Calculated properties

polar orthorhombic (Pca21) Hf0.5Zr0.5O2 with Ge on 3.12% of the cation sites and uncompensated vacancies on 1.56% of the O sites, stress-free, one quasi-random Zr16Hf15GeO63 cell, single domain, axis 1 the long one and 3 along the polarization as counted from fluorite; r2SCAN+rVV10 (remark: not checked against measurements); piezoelectric coefficient e33 -1.61 C m⁻²; piezoelectric coefficient e31 -1.64 C m⁻²; piezoelectric coefficient e32 -1.73 C m⁻²; piezoelectric coefficient e15 -0.42 C m⁻²; piezoelectric coefficient e24 0.67 C m⁻²
Pd5/Cu(100), most stable configuration found, no reaction with the surface; GGA-PBEsol (remark: the same calculation in r2SCAN+rVV10 missed its lab check; a larger cell may hold a lower, longer shape; rests on an intact structure that is metastable against reacting with the surface); cluster binding energy per atom vs. separated adatoms on the surface (positive = bound) 0.29 eV; E_(N−1) + E1 − EN (adsorbed clusters and isolated adatom) 0.37 eV; formation energy per atom with respect to bulk metal 0.24 eV; per-atom atomization energy of the supported cluster, to free atoms and the bare surface 4.21 eV; fragmentation energy into adsorbed clusters of 3 and 2 atoms 0.52 eV